Computed values

[r²SCAN] Hf4AlBi2 in I4/mcm: distance between nearest aluminum atoms = 2.66 angstrom, nearest-neighbour bond length d(Hf–Al) = 2.80 angstrom, nearest-neighbour bond length d(Hf–Bi) = 3.02 angstrom
[r²SCAN + spin-orbit coupling] zinc gold oxide (ZnAu₂O₄) in I4₁/a: energy separation of the spin-split valence bands = 0.00 meV, linear-in-k valence-band spin-splitting parameter = 0.00 eV Å, conduction-band spin splitting = 0.00 meV, spin-splitting coefficient α for conduction electrons = 0.00 eV Å
[r²SCAN] Sr2Rh5InB2 in P4/mbm: absorption cross section per unit volume of a small sphere in water from 400 to 700 nm = 18 μm²/μm³, absorption cross section per unit volume of a small sphere in water from 700 to 1350 nm = 8.0 μm²/μm³
[r²SCAN] Ca₅Mg₂Zn₂Ga intermetallic in P4/mbm: EFG Vzz (Mg) = -0.59 ×10²¹ V/m², asymmetry parameter η of the Mg EFG tensor = 0.46, magnitude of the Mg quadrupole coupling constant = 2.82 MHz, highest NQR transition frequency for Mg = 0.814 MHz, EFG Vzz (Zn) = -1.91 ×10²¹ V/m², asymmetry parameter η of the Zn EFG tensor = 0.84
[r²SCAN] Y₅SbP₄ in R-3m: V/N = 24.1 Å³/atom
[r²SCAN] WNi5Rh6 in C2/m: net spin moment = 0.53 μB per atom
[r²SCAN] magnesium tantalum niobium nitride (Mg₂TaNbN₄) in P2/m: spectral width of the hyperbolic regime = 0.87 eV, mean imaginary dielectric constant ε₂ due to interband transitions at wavelengths of 800 to 2500 nm = 0.78
[r²SCAN+rVV10] cesium rubidium zinc chloride (CsRb₂ZnCl₅) in I4/mcm: V/N = 30.3 Å³/atom